* TlCdCsF4 (space group I4mm), on the lattice of CsMgTlF4: GGA-PBEsol wavenumber of the lowest-lying optical phonon at the Brillouin zone centre (negative if imaginary) -26.07 cm^-1, mean clamped-ion dielectric constant 3.189, n∞ (orientational average) 1.786, birefringence (ne − no) -0.022
* BaSr2ZrAl2O9 (space group P-3m1), -1% biaxial strain in the (0001) plane: PET-OMat-S (machine-learned potential) wavenumber of the lowest-lying optical phonon at the Brillouin zone centre (negative if imaginary) 97.84 cm^-1